Relaxed structures from a DFT study of interstitial O near the interface of amorphous HfO2 on amorphous InGaZn4O7

They can include metastable forms and reference structures, such as a clean host or a free molecule. Learned potentials proposed many of the starting structures, and made any amorphous part.

A periodic cell (Ga11Hf40In11O158Zn44), relaxed in HSE06:
264
Lattice="11 0 0 0 11 0 0 0 26.5684" pbc="T T T"
O 4.433 8.629 0.107
O 10.969 7.131 0.553
O 2.977 6.495 0.654
In 1.482 2.547 0.85
O 6.805 8.984 0.903
O 9.737 9.514 0.89
Zn 7.36 7.113 1.099
Zn 0.164 10.82 1.05
O 6.184 5.558 1.314
Zn 5.909 1.813 1.434
Zn 2.886 8.396 1.39
O 1.903 10.004 1.383
O 1.317 4.505 1.475
O 5.186 10.995 1.503
In 8.005 10.527 1.568
O 10.873 1.608 2.023
Zn 4.429 6.022 1.963
Zn 3.338 0.095 2.142
Zn 10.176 7.925 2.188
O 7.823 1.45 2.277
O 2.627 1.886 2.478
Zn 5.562 9.18 2.472
O 5.381 3.255 2.588
O 8.887 4.131 2.698
Zn 6.909 4.379 2.714
Ga 9.305 2.373 2.77
O 8.434 7.251 2.787
O 4.257 7.84 2.834
Zn 1.478 5.194 3.231
O 3.461 5.462 3.628
O 7.059 9.974 3.571
Zn 0.988 1.864 3.726
In 3.732 3.232 3.749
O 0.109 6.511 3.673
O 10.275 9.176 3.926
O 3.973 10.586 3.999
In 9.03 5.711 4.134
Zn 5.77 0.223 4.402
O 1.728 3.549 4.446
Zn 8.214 8.676 4.423
O 9.956 1.882 4.504
Ga 3.675 7.123 4.53
O 7.073 4.885 4.635
O 2.199 8.354 4.601
Zn 10.137 10.945 4.734
Ga 0.407 7.949 4.79
O 5.004 2.084 5.045
O 1.273 0.318 5.102
Ga 2.734 10.048 5.179
Zn 6.353 3.373 5.516
O 8.259 7.198 5.672
O 5.048 7.412 5.697
Zn 1.009 4.671 5.945
O 10.011 4.954 5.864
Zn 9.542 3.057 6.105
Zn 6.505 6.149 6.1
O 8.892 10.428 6.12
O 2.295 6.055 6.367
O 6 10.863 6.388
O 0.049 7.936 6.58
Ga 1.173 1.346 6.668
O 7.751 2.424 6.747
Zn 4.653 1.318 6.78
Zn 5.341 8.996 6.785
O 0.429 2.978 6.943
O 5.336 4.518 6.909
O 3.312 9.551 6.885
Ga 7.673 0.516 6.95
In 9.437 6.566 7.323
O 2.837 1.15 7.424
Zn 10.159 9.561 7.376
Zn 3.673 5.285 7.506
Zn 1.929 7.591 7.611
O 0.125 0.267 7.729
O 7.605 5.535 8
O 6.324 8.35 8.383
O 5.222 2.024 8.52
In 6.544 3.672 8.454
Ga 2.65 10.451 8.475
Zn 0.619 3.881 8.75
O 10.663 5.578 8.725
O 7.692 0.255 8.755
O 9.38 8.381 8.764
O 2.585 4.142 8.933
O 3.497 6.886 8.876
O 1.468 9.059 8.853
Zn 3.299 2.352 9.236
Ga 0.234 0.906 9.462
Zn 4.613 8.353 9.505
Zn 5.733 0.514 9.596
In 6.714 6.468 9.626
O 4.176 10.249 9.61
O 2.033 0.754 9.84
O 10.681 2.57 9.838
In 7.7 9.335 9.827
O 5.343 4.897 10.058
In 10.934 8.927 10.299
Zn 8.227 1.353 10.428
O 7.332 3.12 10.417
Ga 10.239 5.933 10.449
O 10.107 10.842 10.386
In 3.299 5.509 10.471
O 8.401 6.127 10.886
O 6.059 7.996 10.882
O 4.021 2.108 11.077
O 0.493 7.114 11.092
O 6.88 10.967 11.082
Zn 5.533 3.344 11.403
O 8.923 8.845 11.517
In 3.31 10.995 11.542
Zn 8.406 4.271 11.624
O 10.397 4.55 11.665
Zn 10.736 2.626 11.813
O 1.569 9.828 11.941
O 3.682 6.96 12.027
O 2.305 4.618 12.095
Zn 2.041 7.989 12.178
Zn 9.427 10.604 12.243
O 9.041 1.571 12.267
Zn 2.672 2.665 12.449
Zn 8.287 7.36 12.587
Ga 5.145 7.948 12.582
O 4.677 9.738 12.597
Zn 6.334 10.781 12.927
Zn 0.584 5.454 12.996
O 0.96 1.851 13.053
O 5.119 4.019 13.214
O 6.503 7.004 13.441
O 3.678 0.942 13.473
O 8.164 4.076 13.544
O 6.46 1.616 13.743
Zn 3.442 5.071 13.687
Zn 1.031 10.906 13.711
Ga 8.192 2.244 13.816
O 1.376 7.138 13.783
O 10.198 9.945 13.893
Zn 6.492 5.061 14.032
O 9.497 6.612 13.952
Zn 10.7 8.072 14.311
O 7.132 9.564 14.251
O 2.894 3.201 14.427
O 10.972 4.314 14.49
Zn 4.05 10.27 14.607
Hf 4.746 2.253 14.692
O 4.478 8.191 14.724
O 2.168 9.742 14.903
O 9.236 1.464 15.101
Hf 1.067 2.742 15.133
Hf 8.704 10.318 15.319
Hf 9.301 5.121 15.378
Hf 2.554 7.725 15.415
O 3.057 5.766 15.487
Hf 6.486 7.824 15.516
O 0.93 0.859 15.634
O 7.296 5.9 15.646
O 4.724 0.699 16.03
O 5.099 3.79 16.064
O 8.435 8.367 16.098
O 8.025 3.681 16.161
O 0.588 8.056 16.158
O 7.44 0.467 16.442
O 10.121 10.098 16.712
O 10.412 3.348 16.805
Hf 1.246 10.245 16.832
O 2.045 3.216 16.872
O 5.361 6.558 17.013
O 5.846 9.101 16.985
Hf 8.659 1.97 17.147
O 9.766 6.035 17.145
Hf 3.452 4.652 17.162
O 2.869 8.73 17.201
Hf 6.626 4.725 17.39
Hf 10.007 8.068 17.429
Hf 5.814 0.073 17.638
O 1.996 0.576 18.093
O 10.691 3.807 18.137
Hf 4.466 7.928 18.183
O 10.172 1.222 18.345
O 7.324 2.928 18.35
O 3.001 6.228 18.386
Hf 1.066 2.212 18.54
O 4.944 4.282 18.54
O 0.268 9.401 18.654
O 7.692 5.883 18.803
O 7.585 0.379 18.889
O 8.718 8.693 18.912
O 4.74 9.882 18.957
O 5.115 1.497 19.193
O 2.39 3.776 19.274
Hf 9.582 5.264 19.277
O 0.302 6.852 19.378
Hf 9.413 10.634 19.536
O 5.632 7.454 19.839
Hf 4.24 3.233 20.119
Hf 1.881 5.661 20.116
Hf 7.275 2.016 20.292
O 8.751 3.652 20.326
Hf 7.656 7.706 20.294
Hf 1.075 8.764 20.361
O 0.703 1.979 20.532
O 2.422 10.297 20.587
Hf 4.383 10.969 20.551
O 2.754 7.57 20.671
O 9.029 1.133 20.834
O 10.988 4.685 20.761
O 9.022 6.449 20.964
O 5.967 3.426 21.109
O 10.91 10.344 21.053
O 3.382 1.653 21.206
O 3.612 5.008 21.221
O 8.384 9.541 21.265
O 6.218 0.511 21.369
Hf 10.077 2.747 21.559
Hf 4.712 7.392 21.679
Hf 1.627 0.696 21.874
O 4.741 9.46 21.896
O 0.004 8.003 22.073
O 6.737 8.009 22.155
O 1.437 5.941 22.348
Hf 10.265 5.906 22.509
O 7.911 2.561 22.649
O 5.798 5.903 22.639
Hf 6.629 10.063 22.697
Hf 9.915 9.872 22.841
O 10.876 1.163 22.942
O 1.774 3.257 22.968
Hf 6.586 4.082 22.973
O 1.675 9.748 23.047
O 10.342 3.948 23.2
Hf 2.984 4.684 23.161
O 8.318 5.498 23.448
O 3.607 7.293 23.38
Hf 1.583 7.732 23.462
O 8.317 10.893 23.548
O 4.662 3.497 23.629
O 2.372 1.009 23.821
O 8.881 8.269 23.772
Hf 7.145 7.096 24.088
O 5.77 0.615 24.205
Hf 0.58 2.469 24.491
O 10.998 6.736 24.482
O 6.108 8.911 24.49
Hf 7.794 1.513 24.639
O 10.804 9.691 24.747
Hf 4.092 1.9 24.852
Zn 9.178 4.133 24.894
O 2.497 5.682 24.875
O 7.217 3.579 24.96
Hf 1.873 10.439 25.049
O 9.578 2.107 25.101
O 5.636 6.128 25.247
O 2.17 8.409 25.293
Hf 3.943 7.161 25.472
O 2.438 2.92 25.604
Hf 9.882 8.117 25.644
O 3.717 0.037 25.742
O 0.028 4.114 25.743
O 8.217 7.028 25.906
Hf 5.604 10.194 26.043
O 0.842 0.911 26.06
O 7.326 0.387 26.292
Zn 5.943 4.411 26.253
O 5.15 2.611 26.368
Hf 1.117 5.662 26.403

A periodic cell (Ga11Hf40In11O158Zn44, charge -2), relaxed in HSE06:
264
Lattice="11 0 0 0 11 0 0 0 26.5684" pbc="T T T"
O 4.337 8.559 0.125
O 10.923 7.109 0.499
O 2.887 6.451 0.665
In 1.437 2.459 0.865
O 9.688 9.479 0.853
O 6.71 8.935 0.961
Zn 0.138 10.754 1.048
Zn 7.324 7.085 1.102
Zn 5.893 1.731 1.433
O 1.178 4.434 1.433
O 6.145 5.529 1.355
Zn 2.832 8.339 1.458
O 5.102 10.932 1.543
O 1.814 9.919 1.557
In 7.956 10.452 1.598
O 10.84 1.549 2.036
Zn 4.396 6.037 1.982
Zn 3.275 0.034 2.199
Zn 10.144 7.889 2.151
O 7.814 1.376 2.326
O 2.598 1.848 2.494
O 5.407 3.163 2.625
Zn 5.493 9.127 2.551
O 8.866 4.086 2.719
Zn 6.887 4.343 2.737
Ga 9.281 2.326 2.797
O 8.42 7.217 2.778
O 4.183 7.788 2.907
Zn 1.449 5.147 3.168
O 3.43 5.389 3.597
O 0.102 6.498 3.648
O 7.01 9.932 3.607
Zn 0.963 1.829 3.743
In 3.726 3.191 3.748
O 10.226 9.163 3.92
In 9.017 5.693 4.136
O 3.947 10.582 4.056
O 1.702 3.525 4.42
Zn 5.746 0.2 4.452
O 9.952 1.863 4.529
Zn 8.204 8.682 4.466
O 2.159 8.352 4.607
O 7.065 4.87 4.653
Ga 3.563 7.002 4.653
Ga 0.374 7.946 4.771
Zn 10.125 10.923 4.771
O 1.24 0.292 5.127
O 4.989 2.073 5.081
Ga 2.706 10.021 5.216
Zn 6.357 3.351 5.536
O 8.265 7.184 5.672
O 5.02 7.373 5.722
Zn 1.028 4.689 5.897
O 10.024 4.958 5.861
Zn 9.553 3.058 6.128
Zn 6.502 6.143 6.118
O 8.874 10.383 6.141
O 2.381 6.089 6.213
O 5.974 10.834 6.429
O 0.072 7.939 6.579
Ga 1.164 1.353 6.679
O 7.757 2.398 6.741
Zn 4.663 1.318 6.825
O 0.47 3.016 6.929
O 5.319 4.498 6.914
Zn 5.281 8.938 6.868
O 3.253 9.479 6.926
Ga 7.662 0.486 6.969
In 9.436 6.594 7.339
O 2.832 1.098 7.396
Zn 10.203 9.58 7.43
Zn 3.684 5.343 7.503
Zn 1.977 7.71 7.572
O 0.028 0.367 7.729
O 7.59 5.559 7.989
O 6.257 8.346 8.448
In 6.508 3.707 8.483
Ga 2.656 10.48 8.526
O 5.197 2.031 8.57
Zn 0.625 3.913 8.742
O 10.685 5.611 8.708
O 7.654 0.26 8.776
O 3.448 6.929 8.793
O 9.363 8.4 8.77
O 1.374 9.169 8.835
O 2.591 4.183 8.923
Zn 3.298 2.398 9.285
Ga 0.227 0.971 9.474
Zn 5.75 0.514 9.649
In 6.746 6.514 9.645
O 4.169 10.267 9.659
O 2.036 0.835 9.829
O 10.671 2.639 9.838
Zn 4.565 8.33 9.75
In 7.692 9.354 9.878
O 5.332 4.965 10.055
Zn 8.235 1.402 10.447
O 7.324 3.171 10.4
In 3.28 5.597 10.446
Ga 10.296 5.987 10.443
In 10.911 9.012 10.365
O 10.08 10.937 10.402
O 8.458 6.146 10.869
O 6.213 8.049 10.952
O 6.934 0.015 11.145
O 4.006 2.184 11.133
O 0.548 7.179 11.051
Zn 5.548 3.404 11.43
O 8.992 8.895 11.517
In 3.355 0.067 11.602
Zn 8.469 4.283 11.609
O 3.75 7.349 11.632
O 10.481 4.62 11.665
Zn 10.724 2.675 11.837
O 1.591 9.928 11.936
O 2.408 4.78 12.147
Zn 2.051 8.082 12.185
O 9.009 1.707 12.279
Zn 9.353 10.725 12.281
Zn 2.643 2.75 12.477
Zn 8.377 7.403 12.583
O 4.805 9.843 12.59
Ga 5.181 8.032 12.675
O 0.972 1.923 13.033
Zn 0.591 5.54 13.047
Zn 6.458 10.821 13.054
O 5.186 4.083 13.222
O 6.61 7.078 13.434
O 3.695 0.927 13.536
O 8.221 4.146 13.51
Zn 1.024 10.907 13.709
O 6.472 1.681 13.776
Zn 3.514 5 13.776
O 1.399 7.226 13.765
O 10.174 10.052 13.833
Ga 8.208 2.321 13.933
Zn 6.575 5.145 13.979
O 9.58 6.688 13.988
O 2.921 3.201 14.428
Zn 10.734 8.194 14.401
O 7.339 9.658 14.392
O 0.004 4.351 14.503
O 4.595 8.21 14.638
Zn 4.035 10.207 14.586
Hf 4.75 2.251 14.731
O 2.182 9.627 14.901
O 9.33 1.442 15.066
Hf 1.03 2.751 15.209
Hf 9.368 5.16 15.398
O 1.06 0.809 15.503
O 3.283 5.812 15.47
Hf 2.47 7.644 15.501
Hf 6.664 7.948 15.509
O 7.386 5.958 15.614
Hf 8.975 10.362 15.568
O 8.101 3.642 16.019
O 4.627 0.76 16.102
O 5.19 3.823 16.086
O 10.784 9.322 16.093
O 8.531 8.372 16.324
O 7.401 0.662 16.43
O 0.808 7.081 16.407
O 10.68 2.975 16.848
O 2.111 3.44 16.82
O 5.904 9.203 16.937
Hf 1.433 10.383 16.882
O 5.457 6.624 17.002
Hf 8.876 2.036 17.194
Hf 3.557 4.769 17.212
O 2.923 8.861 17.196
Hf 6.681 4.816 17.267
O 9.652 5.766 17.342
O 9.662 0.104 17.403
Hf 10.303 7.857 17.522
Hf 5.877 0.184 17.588
O 1.78 0.922 18.088
Hf 4.568 8.033 18.12
O 7.815 3.456 18.442
O 3.119 6.384 18.43
Hf 0.953 2.627 18.498
O 5.079 4.318 18.537
O 0.399 9.496 18.511
O 7.542 6.098 18.865
O 4.806 9.961 18.919
O 7.565 0.589 18.993
O 8.926 8.715 19.021
O 10.016 1.939 19.054
O 5.185 1.579 19.22
O 2.537 3.927 19.164
Hf 9.104 4.897 19.321
O 0.465 7.098 19.34
Hf 9.415 10.787 19.426
O 5.608 7.574 19.841
O 0.061 4.429 19.851
Hf 1.818 5.74 20.026
Hf 4.28 3.262 20.08
Hf 7.711 7.695 20.242
Hf 1.07 8.85 20.3
O 2.476 10.359 20.487
Hf 4.431 10.964 20.544
Hf 7.258 1.974 20.572
O 1.006 2.055 20.559
O 8.585 3.638 20.82
O 9.048 6.335 20.935
O 2.632 7.619 20.915
O 10.903 10.411 20.95
O 8.983 1.038 21.127
O 5.92 3.48 21.162
O 3.585 5.1 21.198
O 3.525 1.664 21.275
O 8.314 9.525 21.336
O 6.207 0.431 21.439
Hf 10.256 2.625 21.36
Hf 4.689 7.317 21.642
Hf 1.738 0.721 21.833
O 4.708 9.409 21.899
O 10.944 8.088 22.024
O 1.206 5.853 22.217
O 6.717 7.924 22.163
O 5.744 5.861 22.68
Hf 10.058 6.053 22.69
Hf 6.588 9.948 22.722
Hf 9.85 9.91 22.695
O 7.446 2.294 22.811
O 10.936 1.163 22.868
O 10.28 3.987 22.94
O 1.724 9.751 22.95
O 1.744 3.251 22.989
Hf 6.472 4.024 23.086
Hf 2.928 4.712 23.105
Hf 1.599 7.735 23.261
O 3.562 7.116 23.356
O 8.208 5.386 23.562
O 8.94 7.986 23.642
O 4.552 3.499 23.698
O 8.249 10.707 23.702
O 2.37 0.998 23.824
Hf 7.052 7.044 24.104
O 5.663 0.529 24.312
Hf 0.548 2.433 24.453
O 0.049 6.743 24.469
O 6.05 8.839 24.523
O 10.757 9.661 24.633
Hf 7.692 1.417 24.673
Zn 9.118 4.014 24.8
Hf 4.026 1.861 24.899
O 2.463 5.573 24.892
O 9.53 2.047 24.965
Hf 1.81 10.395 24.955
O 7.159 3.497 25.073
O 2.162 8.381 25.148
O 5.571 6.075 25.289
Hf 3.849 7.094 25.471
O 2.344 2.856 25.64
O 10.937 4.107 25.616
Hf 9.869 8.101 25.575
O 3.601 10.99 25.801
O 8.163 7.098 25.904
O 0.775 0.831 26.038
Hf 5.495 10.142 26.092
Zn 5.881 4.362 26.317
O 7.203 0.364 26.389
O 5.04 2.585 26.436
Hf 1.045 5.604 26.359

A periodic cell (Ga11Hf40In11O158Zn44, charge -1, net moment 1 μB), relaxed in HSE06:
264
Lattice="11 0 0 0 11 0 0 0 26.5684" pbc="T T T"
O 4.324 8.556 0.119
O 10.908 7.11 0.51
O 2.878 6.439 0.661
In 1.439 2.463 0.888
O 9.675 9.481 0.863
O 6.693 8.942 0.971
Zn 7.315 7.096 1.115
Zn 0.121 10.759 1.071
Zn 5.886 1.738 1.448
O 1.163 4.436 1.442
O 6.139 5.54 1.355
Zn 2.826 8.335 1.461
O 1.813 9.923 1.519
In 7.944 10.456 1.612
O 5.097 10.939 1.55
O 10.837 1.549 2.047
Zn 4.389 6.034 1.985
Zn 3.266 0.031 2.2
Zn 10.14 7.892 2.166
O 7.806 1.382 2.334
O 2.599 1.845 2.504
O 5.401 3.182 2.621
Zn 5.483 9.129 2.571
O 8.867 4.091 2.711
Zn 6.89 4.352 2.733
Ga 9.275 2.331 2.801
O 8.413 7.221 2.783
O 4.173 7.787 2.902
Zn 1.445 5.15 3.176
O 3.425 5.39 3.597
O 0.1 6.502 3.648
O 7.007 9.933 3.612
Zn 0.96 1.834 3.752
In 3.725 3.195 3.752
O 10.23 9.165 3.916
O 3.951 10.573 4.05
In 9.022 5.693 4.133
Zn 5.746 0.207 4.449
O 1.704 3.526 4.423
O 9.949 1.868 4.531
Zn 8.202 8.681 4.467
O 7.073 4.871 4.647
O 2.16 8.353 4.602
Ga 3.561 7.002 4.652
Ga 0.377 7.949 4.77
Zn 10.128 10.927 4.758
O 1.244 0.289 5.122
O 4.994 2.072 5.074
Ga 2.709 10.019 5.214
Zn 6.36 3.353 5.523
O 8.273 7.183 5.672
O 5.026 7.373 5.709
Zn 1.035 4.686 5.901
O 10.033 4.956 5.859
Zn 9.557 3.059 6.129
Zn 6.509 6.145 6.106
O 8.873 10.389 6.126
O 2.386 6.088 6.211
O 5.977 10.838 6.427
O 0.079 7.942 6.578
Ga 1.172 1.347 6.674
O 7.757 2.404 6.746
Zn 4.667 1.322 6.819
O 0.474 3.008 6.931
O 5.334 4.498 6.907
Zn 5.291 8.939 6.851
O 3.261 9.474 6.921
Ga 7.664 0.49 6.96
In 9.453 6.583 7.329
O 2.841 1.093 7.39
Zn 10.193 9.58 7.401
Zn 3.698 5.337 7.488
Zn 1.99 7.707 7.564
O 0.049 0.347 7.725
O 7.614 5.545 7.981
O 6.272 8.339 8.431
In 6.536 3.693 8.46
Ga 2.672 10.475 8.52
O 5.205 2.033 8.567
Zn 0.64 3.904 8.738
O 10.709 5.609 8.701
O 7.671 0.257 8.767
O 3.469 6.919 8.777
O 9.368 8.399 8.751
O 1.409 9.153 8.849
O 2.605 4.174 8.923
Zn 3.314 2.392 9.282
Ga 0.252 0.961 9.465
Zn 5.766 0.512 9.627
In 6.769 6.5 9.625
O 4.19 10.264 9.65
Zn 4.579 8.324 9.716
O 2.059 0.835 9.826
O 10.684 2.625 9.835
In 7.691 9.351 9.856
O 5.354 4.955 10.049
In 10.894 8.985 10.315
Zn 8.26 1.396 10.436
O 7.349 3.16 10.387
In 3.304 5.591 10.428
Ga 10.323 5.975 10.436
O 10.108 10.924 10.39
O 8.484 6.142 10.857
O 6.232 8.032 10.928
O 0.556 7.184 11.05
O 6.943 0.024 11.132
O 4.028 2.167 11.146
Zn 5.572 3.407 11.41
O 8.987 8.894 11.493
In 3.383 0.072 11.593
Zn 8.498 4.276 11.575
O 3.767 7.338 11.611
O 10.518 4.61 11.658
Zn 10.755 2.663 11.827
O 1.639 9.951 11.966
O 2.444 4.776 12.143
Zn 2.068 8.093 12.148
Zn 9.391 10.709 12.249
O 9.045 1.691 12.279
Zn 2.666 2.768 12.454
Zn 8.4 7.398 12.566
Ga 5.216 8.005 12.62
O 4.826 9.811 12.563
O 1.009 1.924 13.036
Zn 0.637 5.529 13.03
Zn 6.456 10.836 13.022
O 5.226 4.067 13.216
O 6.624 7.077 13.431
O 8.264 4.158 13.477
O 3.777 0.883 13.583
O 1.464 7.209 13.736
Zn 1.042 10.902 13.71
O 6.533 1.663 13.825
Zn 3.558 4.994 13.772
O 10.208 9.999 13.796
Ga 8.258 2.341 13.92
Zn 6.614 5.137 13.956
O 9.607 6.698 13.966
O 2.97 3.184 14.406
Zn 10.806 8.159 14.446
O 7.3 9.65 14.376
O 0.046 4.357 14.513
Zn 4.035 10.137 14.492
O 4.59 8.183 14.645
Hf 4.802 2.247 14.744
O 2.189 9.612 14.914
O 9.339 1.402 15.064
Hf 1.095 2.751 15.187
Hf 9.405 5.199 15.373
O 1.089 0.81 15.516
O 3.264 5.775 15.479
Hf 2.499 7.622 15.484
Hf 6.631 7.925 15.518
Hf 8.952 10.307 15.45
O 7.395 5.957 15.606
O 8.151 3.639 15.957
O 5.228 3.852 16.077
O 10.756 9.444 16.139
O 4.752 0.856 16.2
O 0.732 7.179 16.296
O 8.541 8.345 16.265
O 7.45 0.617 16.496
O 10.739 2.987 16.838
O 2.174 3.381 16.817
Hf 1.485 10.365 16.881
O 5.454 6.62 16.994
O 5.91 9.189 16.982
Hf 8.954 2.091 17.142
Hf 3.583 4.738 17.217
O 2.911 8.824 17.208
Hf 6.702 4.819 17.253
O 9.662 5.795 17.33
O 9.265 10.992 17.377
Hf 10.256 7.915 17.513
Hf 5.851 0.163 17.709
O 1.853 0.896 18.085
Hf 4.56 8.013 18.136
O 7.9 3.483 18.371
O 3.111 6.364 18.413
Hf 0.988 2.577 18.497
O 5.103 4.299 18.546
O 0.321 9.595 18.524
O 10.062 1.753 18.923
O 7.527 6.107 18.858
O 4.735 9.958 18.949
O 8.893 8.694 19.016
O 7.47 0.552 19.104
O 2.533 3.923 19.162
O 5.14 1.573 19.264
Hf 9.118 4.939 19.306
O 0.461 7.133 19.295
Hf 9.334 10.769 19.522
O 0.056 4.419 19.843
O 5.589 7.572 19.852
Hf 1.806 5.752 20.01
Hf 4.266 3.277 20.103
Hf 7.684 7.695 20.253
Hf 1.038 8.869 20.3
O 2.434 10.373 20.52
O 0.962 2.046 20.557
Hf 4.381 10.978 20.585
Hf 7.228 1.979 20.653
O 8.601 3.627 20.759
O 9.033 6.347 20.936
O 2.614 7.627 20.885
O 10.871 10.412 20.99
O 8.986 1.091 21.136
O 5.908 3.511 21.183
O 3.545 5.095 21.206
O 3.484 1.684 21.301
O 8.306 9.565 21.307
Hf 10.26 2.683 21.409
O 6.146 0.461 21.505
Hf 4.662 7.336 21.656
Hf 1.695 0.736 21.869
O 4.676 9.416 21.92
O 10.931 8.091 22.024
O 1.178 5.862 22.213
O 6.705 7.954 22.17
O 5.728 5.887 22.672
Hf 10.022 6.091 22.709
Hf 9.838 9.905 22.736
O 7.433 2.336 22.823
Hf 6.554 9.965 22.755
O 10.899 1.176 22.895
O 10.229 4.034 22.949
O 1.667 3.23 22.979
O 1.693 9.759 22.981
Hf 6.419 4.053 23.123
Hf 2.85 4.697 23.1
Hf 1.576 7.741 23.282
O 3.536 7.132 23.359
O 8.175 5.409 23.575
O 8.926 8.008 23.643
O 4.501 3.51 23.701
O 8.228 10.73 23.698
O 2.343 1.001 23.853
Hf 7.031 7.062 24.114
O 5.649 0.536 24.325
Hf 0.521 2.414 24.501
O 0.025 6.76 24.479
O 6.032 8.853 24.534
Hf 7.668 1.43 24.694
O 10.734 9.673 24.66
Zn 9.096 4.032 24.809
Hf 4.007 1.867 24.916
O 2.426 5.582 24.879
O 9.505 2.058 24.99
Hf 1.8 10.393 24.992
O 7.137 3.507 25.086
O 2.139 8.377 25.167
O 5.555 6.068 25.276
Hf 3.831 7.088 25.473
O 10.917 4.114 25.618
Hf 9.852 8.111 25.604
O 2.327 2.87 25.651
O 3.59 0 25.82
O 8.143 7.115 25.908
O 0.757 0.84 26.055
Hf 5.481 10.147 26.115
Zn 5.868 4.367 26.341
O 7.198 0.367 26.396
O 5.028 2.588 26.444
Hf 1.029 5.604 26.37
